When SnCGeSi₅ in Pmm2 is calculated with LAK (remark: doubtful: it includes the strain energy of another functional's geometry), the mixing energy relative to Sn₂GeSi₅ and C₂GeSi₅ in the Pmm2 structure is 175.0 meV atom⁻¹.